Calculated properties

## CuPtInPb (space group F-43m)
PBEsol results
DOS within ~0.2 eV of E_F: 0.538 states/eV per atom
average electron speed at the Fermi level: 7.610 10⁵ m/s

## CoSi2 (space group P6/mmm)
WC results
remark: doubtful: it includes the strain energy of another functional's geometry
heat of formation: 0.26 eV atom⁻¹
lab value: CoSi2 (Fm-3m): formation enthalpy -102.9 kJ/mol

## WTaSiN (space group Pmm2)
LDA (VWN) results
calculated band gap E_g: 0.00 eV

## YTaO4 (space group I-4m2), ε_biax = +0.8% in the (001) plane
r2SCAN results
unit-cell parameter a: 4.026 Å
c-axis length: 10.99 Å
density ρ: 6.226 g/cm3
nearest-neighbor distance averaged over all atoms: 2.019 Å
shortest bond length from Y to its first coordination sphere: 2.160 Å
maximum first-shell bond length around yttrium: 2.160 Å
lab value: unstrained YTaO4 (phase not stated): density 7.5 g/cm³ (Nb-activated phosphor)

## Ta2WMoSe8 (space group Pmm2), +1.2% biaxial strain in the (010) plane
LDA results
volume per atom: 20.7 Å3/atom

## In3Al4P3As4 (space group R3m), +0.8% uniaxial strain along [0001]
PBEsol results
mean strain normal to the load axis: -0.179 %

## Cs2Ge2Cl3Br3 (space group Cm)
PET-OMat-S (machine-learned potential) results
remark: without LO-TO splitting
highest phonon wavenumber at q = 0 (without LO–TO splitting): 253 cm-1

## Ga2NP (space group P-6m2)
rev-vdW-DF2 results
remark: doubtful
c-axis length: 7.039 Å